{"formula": "HfZrN", "sg": "#31", "case": "V_Hf× center, 24-site supercell, all Δμ = 0 relative to the elemental phases", "xc": "DFT-PBEsol", "energy of formation [eV]": 4.2}
{"formula": "GaAlPSb", "sg": "#160", "case": "(11-20) surface, 8.3 Å slab", "xc": "DFT-PBE", "surface formation energy [J m⁻²]": 0.5}
{"formula": "BaZnPF", "sg": "#129", "xc": "DFT-PBE", "calculated largest gap near EF [eV]": 0.441, "calculated energy separation between the highest filled and lowest empty states [eV]": 0.441}
{"formula": "RbAuI3", "sg": "#12", "case": "(100) surface, 11.7 Å slab", "xc": "rVV10", "ionization potential [eV]": 5.2}
{"formula": "HgZnS2", "sg": "#186", "xc": "PET-OMat-S (machine-learned potential)", "formation energy [eV per atom]": -0.4}
{"formula": "WGeSi", "sg": "#107", "xc": "SevenNet-l3i5 (machine-learned potential)", "isotropic shear modulus μ (Hill approximation) [GPa]": 94.16, "VRH Young's modulus [GPa]": 246.6, "elastic tensor component C11 [GPa]": 300.7, "elastic tensor component C12 [GPa]": 234.9, "elastic tensor component C13 [GPa]": 94.43, "elastic tensor component C33 [GPa]": 494.7}
{"formula": "TiFeO3", "sg": "R32", "experiment": "TiFeO3 (ilmenite, R-3): bulk modulus = 170 GPa (refined with K' = 8)", "xc": "MACE-MPA-0 (machine-learned potential)", "bulk modulus B0 [GPa]": 165}
{"formula": "ZrTiNO", "sg": "R3m", "xc": "rSCAN", "near-Fermi-level density of states (DOS, window half-width ≈ 0.4 eV) [states/eV per atom]": 0.403}
{"formula": "NbNiAl2", "sg": "#119", "case": "(100) surface, 3.8 Å slab", "xc": "DFT-r2SCAN", "work function Φ [eV]": 4.0}
{"formula": "Pr2TiAlO6", "sg": "#148", "xc": "r2SCAN+rVV10", "remark": "doubtful: the cell isn't fully relaxed", "average volume per atom [Å3/atom]": 11}
{"formula": "MnIrGe2", "sg": "P6/mmm", "xc": "DFT-PBEsol", "density [g/cm3]": 10.28, "average nearest-neighbor distance [Å]": 2.503, "cell parameter a [Å]": 5.270, "c [Å]": 7.905, "average distance from Ir to its 10 nearest neighbors [Å]": 2.596}
{"formula": "HfZr5N8", "sg": "#166", "xc": "PET-MAD-S 1.6 (machine-learned potential)", "formation energy [eV per atom]": -1.9}
{"formula": "GeAsSe", "sg": "#52", "case": "2D sheet, 3-layer stack", "xc": "DFT (LDA)", "ionization potential [eV]": 5.7}
{"formula": "B2AsSb", "sg": "P3m1", "case": "(11-20) surface, 7.1 Å film", "xc": "HSEsol", "calculated Eg [eV]": 1.4}
{"formula": "Fe2GaN3", "sg": "Imm2", "case": "(010) surface, 9.4 Å film", "xc": "DFT-PBE", "remark": "doubtful", "work function Φ [eV]": 5.6}
{"formula": "tin monocarbide", "sg": "#186", "xc": "HSEsol", "calculated Eg [eV]": 1.8}